Simulation summary

| Formula | Space group | Functional | Calculated direct gap E_g,dir [eV] |
|---|---|---|---|
| tetragonal Sr₄As₂O | I4/mmm, #139 | DFT (PBEsol) | 1.194 |
| KSnI2Br | Amm2 | HSEsol | 0.933 |